Computed values

Calculations on phosphorus substituting for nitrogen neighboring interstitial gallium in hexagonal gallium mononitride (net spin 0 μB at charge +3 and 1 μB at charge +2, in a metastable form at charge +3) with HISS (remark: one charge is never the lowest (negative U)) yield a mass-weighted displacement ΔQ between charge states +3 and +2 of 4.74 amu^½ Å and a max. atomic displacement, +3/+2 of 0.37 Å.

With DFT-HSE06, we obtain for an ordinary near-interfacial Si–Si bond in a SiO2-on-Si0.5Ge0.5(001) stack (Si0.5Ge0.5 strained to a∥ = a_Si) (1.5 Å into the Si0.5Ge0.5 from interface 1, at a site bonded to 1 Ge + 1 O + 2 Si) (remark: one site in one model; one charge is only metastable; this method missed its lab check; includes rebonding) a mass-weighted displacement ΔQ between charge states +2 and 0 of 9.4 amu^½ Å.

Calculations on arsenic at a substitutional site neighboring nitrogen at an interstitial site in diamond cubic elemental silicon (Fd-3m) (net spin 0 μB at charge +2 and 1 μB at charge +1) with DFT-r2SCAN (remark: one charge is never the lowest (negative U); the pair isn't bound at some charges; one charge would lose its carrier to a band) yield a mass-weighted displacement ΔQ between charge states +2 and +1 of 1.38 amu^½ Å and a max. atomic displacement, +2/+1 of 0.22 Å.

With HISS, we obtain for carbon substituting for oxygen in monoclinic zirconium(IV) oxide (P2_1/c) (on the O site with 3 Zr neighbours at a mean 2.09 Å, net spin 1 μB at charge +3 and 2 μB at charge +2) (remark: it has rearranged away from the named sites; one charge is never the lowest (negative U); the spin is unsure) a mass-weighted displacement ΔQ between charge states +3 and +2 of 5.92 amu^½ Å and a max. atomic displacement, +3/+2 of 1.03 Å.

Calculations on Zn on In's site next to a vacancy of In in bixbyite In2O3 (Ia-3) (on the In site with 6 O neighbours at a mean 2.18 Å and the In site with 6 O neighbours at a mean 2.19 Å, net spin 4 μB at charge +2 and 3 μB at charge +1) with DD-r2SCAN (remark: the same atoms are lower as another defect; the spin is unsure) yield a mass-weighted displacement ΔQ between charge states +2 and +1 of 3.07 amu^½ Å and a max. atomic displacement, +2/+1 of 0.17 Å.

Calculations on interstitial oxygen close to the interface of SiO2 with the (001) face of silicon (model 2) (5.7 Å into the amorphous SiO2 from interface 2, bonded to 1 O + 1 Si at charge 0, bonded to 2 Si at charge -2) with DFT-HSE06 (remark: one site in one model; a metastable level; this method missed its lab check; includes rebonding) yield a mass-weighted displacement ΔQ between charge states 0 and -1 of 13.3 amu^½ Å.

Calculations on Cu on Zn's site next to a vacancy of O in wurtzite ZnO (P63mc) (net spin 0 μB at charge +1 and 1 μB at charge 0) with DFT-r2SCAN (remark: one charge is never the lowest (negative U)) yield a mass-weighted displacement ΔQ between charge states +1 and 0 of 11.12 amu^½ Å and a max. atomic displacement, +1/0 of 0.82 Å.

With DFT-r2SCAN, we obtain for gold substituting for titanium in rutile titanium(IV) oxide (P4_2/mnm) (net spin 1 μB at charge -2 and 0 μB at charge -3, in a metastable form at charge -2) (remark: depends on the cell's size; a lower state was found) a mass-weighted displacement ΔQ between charge states -2 and -3 of 1.81 amu^½ Å and a max. atomic displacement, -2/-3 of 0.18 Å.

With HISS, we obtain for As on Ga's site next to interstitial H in zinc-blende GaAs (F-43m) (net spin 0 μB at charge +1 and 1 μB at charge 0, in a metastable form at charge +1) (remark: one charge is never the lowest (negative U)) a mass-weighted displacement ΔQ between charge states +1 and 0 of 1.62 amu^½ Å and a max. atomic displacement, +1/0 of 0.07 Å.

Calculations on tellurium substituting for oxygen in sapphire (aluminum(III) oxide) (net spin 0 μB at charge +2 and 1 μB at charge +1) with DD-r2SCAN yield a mass-weighted displacement ΔQ between charge states +2 and +1 of 2.75 amu^½ Å and a max. atomic displacement, +2/+1 of 0.25 Å.

With DFT-r2SCAN, we obtain for tungsten at a substitutional site in C (carbon) (Fd-3m) (net spin 0 μB at charge -2 and 1 μB at charge -3) (remark: an unsure charge correction; one charge would lose its carrier to a band) a mass-weighted displacement ΔQ between charge states -2 and -3 of 2.09 amu^½ Å and a max. atomic displacement, -2/-3 of 0.14 Å.

With DFT-HSE06, we obtain for an H interstitial defect near the HfO2–GaN(0001) interface (2.4 Å into the GaN from interface 2, the N face, (000-1), of GaN against HfO2, bonded to 1 N at charge +1, bonded to 3 Ga at charge -1) (remark: one site in one model; one charge is only metastable; its depth differs with its charge; this method missed its lab check; includes rebonding) a mass-weighted displacement ΔQ between charge states +1 and -1 of 9.0 amu^½ Å.

With HISS, we obtain for Ba on Hf's site next to interstitial H in monoclinic HfO2 (P21/c) (net spin 1 μB at charge 0 and 0 μB at charge -1, in a metastable form at charge -1) (remark: one charge is never the lowest (negative U)) a mass-weighted displacement ΔQ between charge states 0 and -1 of 5.07 amu^½ Å and a max. atomic displacement, 0/-1 of 0.31 Å.

With HSE06+D3(BJ), we obtain for interstitial H near the interface of amorphous Al2O3 on SnO(001) (0.0 Å into the SnO from interface 1, bonded to 1 O at charge +1, bonded to 1 Sn at charge -1) (remark: one site in one model; one charge is only metastable; its depth differs with its charge; this method missed its lab check; includes rebonding) a mass-weighted displacement ΔQ between charge states +1 and -1 of 12.2 amu^½ Å.

Calculations on C on Si's site next to a vacancy of Si in 4H-SiC (P63mc) (on the hexagonal site of Si and the quasi-cubic site of Si, net spin 2 μB at charge 0 and 3 μB at charge -1, in a metastable form at charge 0) with DD-r2SCAN (remark: may be a broken-symmetry spin state; the spin is unsure) yield a mass-weighted displacement ΔQ between charge states 0 and -1 of 0.64 amu^½ Å and a max. atomic displacement, 0/-1 of 0.07 Å.

Calculations on O_i near the a-HfO2/a-InGaZn4O7 interface (0.1 Å into the amorphous InGaZn4O7 from interface 2, bonded to 2 O at charge +2, bonded to 1 Ga + 1 Hf + 1 Zn at charge -2) with DFT-HSE06 (remark: one site in one model; a metastable level; the glass itself may hold the carrier; this method missed its lab check; includes rebonding) yield a mass-weighted displacement ΔQ between charge states 0 and -1 of 19.0 amu^½ Å.

With DFT-HSE06, we obtain for interstitial H near the Si(001)/Si2N2O interface (0.5 Å into the Si from interface 1, bonded to 1 Si at charge +1, bonded to 1 Si at charge -1) (remark: one site in one model; includes a wider rearrangement of the stack; not converged with the cell's size; this method missed its lab check; includes rebonding) a mass-weighted displacement ΔQ between charge states +1 and -1 of 12.0 amu^½ Å.

Calculations on Ti on In's site in zinc-blende InP (F-43m) (net spin 0 μB at charge +1 and 1 μB at charge 0) with DD-r2SCAN yield a mass-weighted displacement ΔQ between charge states +1 and 0 of 1.46 amu^½ Å and a max. atomic displacement, +1/0 of 0.06 Å.

Calculations on calcium substituting for aluminum neighboring an aluminum monovacancy in w-aluminium nitride (net spin 2 μB at charge -2 and 1 μB at charge -3, in a metastable form at charge -2) with DFT-r2SCAN (remark: the pair isn't bound at some charges) yield a mass-weighted displacement ΔQ between charge states -2 and -3 of 1.11 amu^½ Å and a max. atomic displacement, -2/-3 of 0.09 Å.

Calculations on nitrogen substituting for oxygen in α-quartz germanium(IV) oxide (P3_121) (net spin 2 μB at charge +1 and 1 μB at charge 0) with DFT-r2SCAN (remark: the same atoms are lower as another defect) yield a mass-weighted displacement ΔQ between charge states +1 and 0 of 4.00 amu^½ Å and a max. atomic displacement, +1/0 of 0.40 Å.

Calculations on the arsenic–vacancy pair in diamond-cubic germanium (Fd-3m) (net spin 1 μB at charge -2 and 0 μB at charge -3) with HISS yield a mass-weighted displacement ΔQ between charge states -2 and -3 of 2.67 amu^½ Å and a max. atomic displacement, -2/-3 of 0.13 Å.

With HISS, we obtain for boron on the nitrogen site in BN (boron nitride) (F-43m) (net spin 1 μB at charge +1 and 2 μB at charge 0) (remark: the spin is unsure) a mass-weighted displacement ΔQ between charge states +1 and 0 of 1.02 amu^½ Å and a max. atomic displacement, +1/0 of 0.22 Å.

With DFT-HSE06, we obtain for O_i near the a-HfO2/a-In2O3 interface (2.4 Å into the amorphous HfO2 from interface 1, bonded to 1 Hf + 2 O at charge +2, bonded to 2 Hf + 2 In at charge -2) (remark: one site in one model; the glass itself may hold the carrier; the defect moves or rebonds away from this site; its depth differs with its charge; this method missed its lab check; includes rebonding) a mass-weighted displacement ΔQ between charge states +2 and +1 of 23.0 amu^½ Å.

With HISS, we obtain for selenium substituting for oxygen in β-gallium sesquioxide (C2/m) (on the O site with 3 Ga neighbours at a mean 1.91 Å, net spin 1 μB at charge +1 and 0 μB at charge 0) (remark: one charge is never the lowest (negative U)) a mass-weighted displacement ΔQ between charge states +1 and 0 of 3.26 amu^½ Å and a max. atomic displacement, +1/0 of 0.24 Å.

Calculations on Sb on Zn's site in ZnTe (F-43m) (net spin 1 μB at charge +2 and 0 μB at charge +1) with HISS yield a mass-weighted displacement ΔQ between charge states +2 and +1 of 2.46 amu^½ Å and a max. atomic displacement, +2/+1 of 0.09 Å.

Calculations on Pd on Mg's site in MgO (Fm-3m) (net spin 2 μB at charge 0 and 1 μB at charge -1) with DD-r2SCAN yield a mass-weighted displacement ΔQ between charge states 0 and -1 of 1.53 amu^½ Å and a max. atomic displacement, 0/-1 of 0.18 Å.

With HISS, we obtain for zirconium substituting for silicon neighboring hydrogen at an interstitial site in alpha-quartz silicon(IV) oxide (P3_221) (net spin 1 μB at charge 0 and 0 μB at charge -1, in a metastable form at charge -1) (remark: one charge is never the lowest (negative U)) a mass-weighted displacement ΔQ between charge states 0 and -1 of 10.94 amu^½ Å and a max. atomic displacement, 0/-1 of 1.41 Å.

With HISS, we obtain for carbon substituting for nitrogen neighboring a nitrogen monovacancy in beta-trisilicon tetranitride (on the N site with 3 Si neighbours at a mean 1.73 Å and the N site with 3 Si neighbours at a mean 1.74 Å, net spin 1 μB at charge +1 and 0 μB at charge 0, in a metastable form at charge +1) (remark: one charge is never the lowest (negative U)) a mass-weighted displacement ΔQ between charge states +1 and 0 of 5.41 amu^½ Å and a max. atomic displacement, +1/0 of 0.73 Å.

Calculations on Mn on Sn's site in rutile SnO2 (P42/mnm) (net spin 4 μB at charge +1 and 3 μB at charge 0) with HISS yield a mass-weighted displacement ΔQ between charge states +1 and 0 of 3.07 amu^½ Å and a max. atomic displacement, +1/0 of 0.18 Å.

Calculations on O_i near the a-Al2O3/a-InGaZnO4 interface (0.9 Å into the amorphous Al2O3 from interface 2, bonded to 2 O at charge +2, bonded to 3 Al at charge -2) with DFT-HSE06 (remark: one site in one model; a metastable level; not converged with the cell's size; this method missed its lab check; includes rebonding) yield a mass-weighted displacement ΔQ between charge states 0 and -1 of 14.0 amu^½ Å.

Calculations on interstitial hydrogen near the interface of a HfO2 layer on Ga-terminated GaAs(001) (0.1 Å into the amorphous HfO2 from interface 2, the lower cation-terminated (001) face of GaAs against HfO2, bonded to 1 O at charge +1, bonded to 1 Ga + 1 Hf at charge -1) with DFT-HSE06 (remark: one site in one model; this method missed its lab check; includes rebonding) yield a mass-weighted displacement ΔQ between charge states +1 and -1 of 13.9 amu^½ Å.

With HISS, we obtain for Sn on P's site in zinc-blende GaP (F-43m) (net spin 1 μB at charge 0 and 0 μB at charge -1) a mass-weighted displacement ΔQ between charge states 0 and -1 of 2.00 amu^½ Å and a max. atomic displacement, 0/-1 of 0.12 Å.